Computed values

Within PBE, rocksalt lanthanum phosphide (Fm-3m) (biaxially strained by +1.5% in the (001) plane) (remark: doubtful) is found to have an electronic density of states near the Fermi level (within about 0.2 eV) of 0.075 states/eV per atom.

Within PBEsol, tetragonal FePtNi₆ (P4/mmm) ((110) in-plane biaxial strain of +1%, no out-of-plane cell relaxation) is found to have an electronic density of states near the Fermi level (within about 0.2 eV) of 1.266 states/eV per atom, a spin polarization near the Fermi level of -63.42 %, a maximum site-projected spin moment of 2.836 μ_B, an E_strained − E_unstrained of 3.425 meV/atom and an average in-plane normal stress (+ tensile, − compressive) of 5.166 GPa.

Within PW91, cubic thulium nitride (Fm-3m) is found to have an electronic density of states near the Fermi level (within about 0.2 eV) of 5.092 states/eV per atom, a mean Fermi speed of 0.577 10⁵ m/s, a spin polarization near the Fermi level of -95.25 % and a maximum site-projected spin moment of 1.697 μ_B.

hexagonal TiMoSe₄ (P-6m2) was studied in r²SCAN+rVV10 (remark: doubtful), where its electronic density of states near the Fermi level (within about 0.2 eV) equals 0.178 states/eV per atom.

Within PBEsol, TiC (P63/mmc) is found to have an electronic density of states near the Fermi level (within about 0.2 eV) of 0.129 states/eV per atom.

Within PBE, trigonal AlB₃N₂P₂ (P3m1) (under 1 GPa pressure) is found to have an electronic density of states near the Fermi level (within about 0.2 eV) of 0.159 states/eV per atom.

tetragonal TiTaRu₂ (P4/mmm) was studied in PBEsol, where its electronic density of states near the Fermi level (within about 0.2 eV) equals 0.774 states/eV per atom, its mean Fermi speed equals 3.149 10⁵ m/s, its G_Hill equals 79.07 GPa, its Young's modulus (Voigt–Reuss–Hill average) equals 214.8 GPa, its elastic stiffness constant C11 equals 354.1 GPa and its elastic stiffness constant C12 equals 168.5 GPa.

fcc rhodium (under 6 GPa pressure) was studied in LAK, where its electronic density of states near the Fermi level (within about 0.2 eV) equals 1.310 states/eV per atom and its mean Fermi speed equals 6.098 10⁵ m/s.

Within PBE, rhombohedral HfTi₄N₅ (R-3m) (+1.5% uniaxial deformation along [11-20], cell otherwise fixed) is found to have an electronic density of states near the Fermi level (within about 0.2 eV) of 0.423 states/eV per atom, an E_strained − E_unstrained of 3.345 meV/atom and a uniaxial normal stress (compression negative) of 7.043 GPa.

Within PBEsol, Ti3NbIrCu5 (Amm2) (at 8 GPa) is found to have an electronic density of states near the Fermi level (within about 0.2 eV) of 0.542 states/eV per atom.

CaHfAsBr (Pmm2) (on the lattice of CaTiAsBr) was studied in PBEsol, where its electronic density of states near the Fermi level (within about 0.2 eV) equals 0.605 states/eV per atom and its mean Fermi speed equals 5.459 10⁵ m/s.

Pb2BiNbO6 (P4/mmm) was studied in PBE, where its electronic density of states near the Fermi level (within about 0.2 eV) equals 0.188 states/eV per atom.

Within optB86b-vdW, tetragonal ZnAl₇ (P4/mmm) is found to have an electronic density of states near the Fermi level (within about 0.2 eV) of 0.392 states/eV per atom.

Within r2SCAN, rhombohedral BiInSTe₂ (R3m) is found to have an electronic density of states near the Fermi level (within about 0.2 eV) of 0.171 states/eV per atom.

Within PBEsol, tetragonal LuScNiO₄ (I4mm) is found to have an electronic density of states near the Fermi level (within about 0.2 eV) of 0.211 states/eV per atom, a spin polarization near the Fermi level of -52.25 % and a maximum site-projected spin moment of 0.443 μ_B.

hexagonal Ta₂CrCN₂ (P-6m2) was studied in optB88-vdW, where its electronic density of states near the Fermi level (within about 0.2 eV) equals 0.457 states/eV per atom.